Co2In3AgCu4 (Amm2) by r²SCAN (remark: doubtful: the cell and its end members may not have kept one structure) => enthalpy of mixing ΔH_mix from the I4/mmm end members CoAg2Cu2 and CoIn2Cu2 -27.30 meV per atom